Computed values

Compound & Space group & Method & Average DOS within approximately ±0.4 eV of the Fermi level [states/eV per atom] \\
\hline
Nb$_{2}$TaMo & Fm$\bar{3}$m & DFT-PBEsol & 1.054 \\